| Formula | Space group | System | Theory | Remark | Result |
|---|---|---|---|---|---|
| wurtzite BeO | P63mc | C on O's site | DFT (r2SCAN) | the spin is unsure; this charge state isn't settled | on-site magnetic moment of C in the +3 charge state, integrated over the PAW sphere 0.42 μB; on-site magnetic moment of C in the +1 charge state, integrated over the PAW sphere 1.25 μB; on-site magnetic moment of C in the 0 charge state, integrated over the PAW sphere 0.80 μB; on-site magnetic moment of C in the -1 charge state, integrated over the PAW sphere 0.38 μB |
| reaction Mo(N(CH3)2)* + H* → Mo* + HN(CH3)2* on Mo(110) | - | - | optB88-vdW//rev-vdW-DF2 | the same calculation in rev-vdW-DF2 missed its lab check; the saddle is only one stage's, and another may be higher; DFT didn't follow the whole path | activation barrier with respect to the separately adsorbed reactants 1.29 eV |
| orthorhombic antipolar polymorph of ZrO2 with Pbca symmetry | - | pinned to the (001) surface mesh of the polar phase at -2% biaxial strain, own lowest-energy film orientation | DFT (PBEsol) | not checked against measurements | smallest pseudocubic lattice constant 4.950 Å; middle pseudocubic lattice parameter 5.152 Å; length of the longest pseudocubic cell edge 5.253 Å |
| gaseous Ru(CO)3(py) | - | name: tricarbonyl(pyridine)ruthenium | binary-encounter-Bethe (BEB) theory on Hartree-Fock orbitals with an ωB97M-V threshold | not checked against measurements; Hartree-Fock's electronic state may differ from DFT's | maximum total electron-impact ionization cross section 25.1 Å²; electron energy E_max at peak ionization cross section 84 eV |
| gas-phase reaction BiH2(hmds) → BiH2 + hmds | - | hmds: bis(trimethylsilyl)amido | CCSD(T)//PBE0-D3(BJ) | not checked against measurements | bond dissociation enthalpy at 298 K 247.7 kJ mol⁻¹ |
| orthorhombic NiLaSi2 | Cmcm, No. 63 | r²SCAN geometry, c < a < b setting | LAK | - | G/A (ballistic) across (001) 0.594 ×10¹⁵ S/m²; G/A (ballistic) across (100) 0.494 ×10¹⁵ S/m²; G/A (ballistic) across (010) 0.364 ×10¹⁵ S/m²; G/A (ballistic) across (110) 0.491 ×10¹⁵ S/m²; G/A (ballistic) across (101) 0.533 ×10¹⁵ S/m²; G/A (ballistic) across (011) 0.585 ×10¹⁵ S/m² |
| bare Cu(111) versus amorphous SiO2 with 4.1 OH per nm² | - | initial uptake of AlCl3 after the inhibitor (dimethylamino)trimethylsilane (100 Pa; a layer with a one-molecule gap in each cell wherever it stays), precursor at 10 Pa | transition-state theory on rev-vdW-DF2//r²SCAN+rVV10 (no better than guessing on published processes) | this method missed its lab check on sticking probabilities; first steps on ideal surfaces, not a film's selectivity; one patch of a glass that a learned potential made; the limits are for a further step that takes 1 s or no time; the reference surface relaxed to a lower form; the slab has a lower form; this approach missed its lab check on selectivity; uptake on Cu(111) may be too high; uptake on SiO2 may be too high | lower bound on log10 of the ratio of uptake rates, Cu(111) to SiO2, at 150 °C -3.7; lower bound on log10 of the ratio of uptake rates, Cu(111) to SiO2, at 250 °C -6.0; upper bound of log_10(r_Cu(111)/r_SiO2), r = uptake rate, at 150 °C 0.0; upper bound of log_10(r_Cu(111)/r_SiO2), r = uptake rate, at 250 °C 0.0 |
| gaseous Hf(MeCp)2(OMe)⁻ | - | anion of: methoxobis(methylcyclopentadienyl)hafnium | ωB97M-V//ωB97X-D3(BJ) | more diffuse functions might bind the anion more | GS spin multiplicity 1 |
| cubic W | Im-3m, No. 229 | Ni_W at the 71° mixed 1/2⟨111⟩ dislocation, slip vector 1/2⟨111⟩ on (110), line sense along ⟨111⟩, one defect per 8.2 Å of dislocation length | r²SCAN on PBEsol geometries | this method missed its lab check | E_b to the dislocation, positive if attractive 1.66 eV |
| reaction SiCl(CH3)3(g) + Si2H6(g) → CH3SiCl(CH3)SiH3(g) + SiH3CH3(g) | - | - | PBE0-D3(BJ)//ωB97X-D3(BJ) | not checked against measurements | activation enthalpy at 298 K relative to the separated reactants on the singlet surface 311.4 kJ mol⁻¹ |
| clean Si(001)-(2×1) capped with a single atomic layer of Sb | - | reaction C (adatom) + Sb (top layer) → C (top layer) + Sb (adatom) (incorporation of an adatom), 2.36 nm² supercell | RPBE//r²SCAN+rVV10 | not checked against measurements; a structure isn't fully relaxed; includes a rearrangement of the surface; its electronic state is in doubt | incorporation energy (negative if favorable) -2.07 eV |
| orthorhombic Si2N2O | Cmc21, No. 36 | O antisite on the N site complexed with a Si vacancy (ON–VSi), charge -3, atom: N with 2 Si at 1.61 to 1.62 Å, 1.9 Å from the defect | HSE06 ΔSCF on r²SCAN geometries | such values missed their lab check | N 1s core-level shift relative to the perfect crystal -4.46 eV |
| CHC/Rh(211) | - | supercell area of 1.07 nm² | RPBE//rev-vdW-DF2 | - | adlayer formation energy per adsorbate at 0.9/nm², with gaseous CH4 and H2 as reference states 2.27 eV; adlayer formation energy per adsorbate at 2.8/nm², with gaseous CH4 and H2 as reference states 2.32 eV; adlayer formation energy per adsorbate at 3.7/nm², with gaseous CH4 and H2 as reference states 2.53 eV; adlayer formation energy per adsorbate at 4.7/nm², with gaseous CH4 and H2 as reference states 2.71 eV; adlayer formation energy per adsorbate at 5.6/nm², with gaseous CH4 and H2 as reference states 2.83 eV; adlayer formation energy per adsorbate at 6.6/nm², with gaseous CH4 and H2 as reference states 3.00 eV |
| V_O near the interface of SiO2 on Si0.75Ge0.25(001), Si0.75Ge0.25 lattice-matched in plane to Si | - | 0.9 Å into the Si0.75Ge0.25 from interface 1, total charge 0, reaction: Si-Si + H2O → Si-OH + H-Si | r²SCAN + harmonic transition-state theory | one path at one site in one model; only H's modes are counted, with one too many at the saddle; no tunnelling; not checked against measurements | k_H/k_D for the forward reaction at 125 °C 2.9; k_H/k_D for the forward reaction at 400 °C 1.8; hydrogen-to-deuterium isotope effect on the backward reaction rate at 125 °C 1.2; hydrogen-to-deuterium isotope effect on the backward reaction rate at 400 °C 1.1 |
| Ge_2O≡Ge dangling bond near the Ge(001)/HfO2 interface | - | d = 0.3 Å into Ge, interface 2: lower Ge(001)/HfO2 | hybrid DFT (HSE06) | one site in one model | M_tot (spin) for charge state -1 0.00 μB; shortest bond length of the Ge atom, to O, charge state -1 2.015 Å; q_IAO(Ge), charge state -1 0.39 e |
| Pt3 cluster adsorbed on graphene | - | lowest-lying isomer found, unreacted with the support | r²SCAN+rVV10 | this method missed its lab check | energy gain per atom on clustering of isolated adatoms (positive if clustering is favorable) 1.36 eV; adatom detachment energy (one atom, final state an isolated adatom) 2.56 eV; E/atom above the bulk metal 3.01 eV; average binding energy per atom of the supported cluster, free-atom reference (positive = bound) 3.10 eV |
| amorphous In-Ga oxide (In:Ga = 1:5) | - | O atom (bonded to 3 Ga; 3.97 Å from the defect) at an O vacancy holding one H (charge -1; as H on metal; the missing O was bonded to 1 In and 3 Ga; nearest metals Ga at 1.5 Å, Ga at 2.1 Å, Ga at 2.1 Å, In at 2.3 Å and In at 3.5 Å) | LAK on r²SCAN geometries | such values missed their lab check; a learned potential made the glass; metals trap two of the electrons, and in HSE06 such forms are almost never as stable as charge +1 | ¹⁷O NMR quadrupolar coupling parameter C_Q 5.08 MHz |
| cyclopentadienyl adsorbates on the Ni/Si-terminated NiSi(111) surface | - | supercell area of 1.54 nm² | rev-vdW-DF2 | a forced packing, past saturation | work function of the adsorbate-covered surface at 4.5 per nm² 3.90 eV; mean Bader charge per adsorbate at 4.5 per nm² -1.23 e; work function of the adsorbate-covered surface at 5.2 per nm² 3.89 eV; mean Bader charge per adsorbate at 5.2 per nm² -1.12 e |
| Ti(NH3)I3(ads) on TiN(100) with N/Ti termination | - | - | rev-vdW-DF2 | - | net atoms-in-molecules (AIM) charge of the adsorbate -0.31 e; Δφ on adsorption at 1.07 nm² per adsorbate 0.72 eV; maximum harmonic vibrational wavenumber of the adsorbate 3374 cm-1 |
| otherwise H-covered 4H-SiC(0001) | - | reaction CH3* → CH2* + H* (decomposition of an adsorbed fragment; the group's H moves to a surface Si atom that is two bonds from its site) at two neighbouring top atoms (Si-CH3 and bare Si), 0.98 nm² cell | HSE06-D3(BJ)//r²SCAN+rVV10 | not checked against measurements | energy change of the reaction 0.58 eV |
| gaseous GaH2(OiPr) | - | name: dihydrido(isopropoxo)gallium | PBE0-D3(BJ)//ωB97X-D3(BJ) | not checked against measurements | IP_vert 9.71 eV; adiabatic ionization energy 8.93 eV; adiabatic electron affinity (AEA) 0.32 eV; anion VDE 1.16 eV |
| orthorhombic MoYC2 | Pnma, No. 62 | r2SCAN-relaxed structure, b < a < c | r²SCAN+SOC + Boltzmann transport with a constant mean free path | the same calculation in r2SCAN missed its lab check; the mean Hall coefficient's sign depends on the scattering that is assumed | ordinary low-field Hall coefficient R_H for B ∥ a at 295 K (negative for electrons) 1.42 ×10⁻¹⁰ m³/C; ordinary Hall coefficient R_0 at 295 K in a weak field parallel to b (negative for electron-like carriers) -6.13 ×10⁻¹⁰ m³/C; ordinary part of the weak-field Hall coefficient at 295 K for H//c (R_H < 0 if electron-like) 4.64 ×10⁻¹⁰ m³/C; orientationally averaged weak-field ordinary Hall coefficient at 295 K -0.024 ×10⁻¹⁰ m³/C |
| second transition state in the aqueous cleavage of the Si-Si bond of SiH(SiH3)2-SiH3 (a cluster model of silicon) by F⁻ | - | 3 further explicit waters, etchant at 1 mol/L, direct path with no adduct; at this point: H transfer | B3LYP-D4/C-PCM | - | Si–Si distance to the leaving group 4.294 Å; absolute value of the imaginary frequency 1012 cm-1 |
| elementary reaction Ta(NH2)I4* + H* → Ta(NH2)I3* + HI* on ε-TaN(10-11) with N termination | - | - | RPBE//rev-vdW-DF2 | this method puts whole depositions too far uphill | reaction energy for separately adsorbed reactants and products 1.30 eV |